## Ba$_2$SrCdS$_4$ (P2/m)
DFT-PBEsol results
transverse speed of sound in a polycrystal: 2.193 km/s
elastic Debye temperature: 243.1 K

## delta-Pd2Al3 (P-3m1)
SCAN results
remark: doubtful: it includes the strain energy of another functional's geometry
formation energy: -0.95 eV/atom